Simulation summary

Task: estimate the Boltzmann equation in r²SCAN, with Ge's mass set to 28.1 result for NaScGe2O6 (space group C2/c) (temperature: 300, mass of: Ge, mass: 28.1).
Answer: wave-like tunneling fraction of the lattice thermal conductivity at 300 K from the Boltzmann transport equation in r2SCAN with the mass of one element altered 21.69 %, relative weight of four-phonon processes in the scattering of heat-conducting phonons at 300 K after changing the mass of one atomic species (r2SCAN Boltzmann transport) 22.6 %, mean free path above which phonons carry half of the heat at 300 K (Boltzmann transport equation, r²SCAN, altered mass for one element) 7.1 nm, a-axis lattice thermal conductivity κ_lat at 300 K with mass substitution on one element (r2SCAN, phonon BTE) 2.44 W m-1 K-1, κL along b at 300 K (r2SCAN, phonon BTE, modified mass for one element) 2.48 W m-1 K-1 and c-axis lattice thermal conductivity at 300 K from the Boltzmann transport equation in r2SCAN with the atomic mass of one element altered 4.08 W m-1 K-1

Q: What does r²SCANh give for CuTaO3 (space group C2/m)?
A: The formation energy from the elements is -2.31 eV/atom.

Q: What does r²SCAN+rVV10 give for tetragonal Ag2InGaTe4 (space group I-4)?
A: The formation energy from the elements is -0.31 eV/atom.

Task: estimate the r2SCAN meta-GGA result for monoclinic Sr3CaAu (space group Cm).
Answer: formation energy from the elements -0.36 eV/atom

Q: What does r2SCAN meta-GGA give for a (20-21) slab of CaCu5-type YCu5 (space group P6/mmm)?
A: The workfunction is 3.81 eV.

Task: estimate the r2SCAN meta-GGA result for rhombohedral Ho6OsO12 (space group R-3) (remark: 4f moments left out; the magnetic order is undecided).
Answer: net magnetization 0.11 Bohr magnetons per atom

Task: estimate the r²SCAN+rVV10 result for anorpiment (As2S3) (space group P-1).
Answer: ρ 3.31 g cm⁻³, energy above the convex hull of competing phases 6 meV per atom and crystal binding energy relative to isolated atoms 3.24 eV/atom
In the lab, As2S3 (orpiment, P21/c) shows a density of 3.5 g/cm³ (specific gravity). In the lab, As2S3 (phase not stated) shows a cohesive energy of 3.32 eV per atom (heats of formation).

Q: What does HSE06 hybrid DFT give for trigonal Li2MgO2 (space group P-3m1)?
A: The calculated band gap Eg is 6.84 eV.